First-principles data

1. amorphous SiO2 with 4.1 OH per nm², band of the Hf-N stretch of N bonded to two C and Hf (mixed with the rock of CH3 bonded to N; symmetric N-C stretch of CH3 bonded to N; the higher in wavenumber of 2 such; one mode per cell) at the reacting site before the step O-H* + O-Hf(C5H5)(NMe2)2* → (O)2Hf(C5H5)(NMe2)* + HNMe2 (earlier: HfCp(NMe2)3 binds at O-H and loses NMe2 as HNMe2), 1.5 nm² cell: rev-vdW-DF2 (remark: not checked against measurements; one small patch, and a learned potential made the glass) I_IR per cell (E ⊥ surface) 0.6 km/mol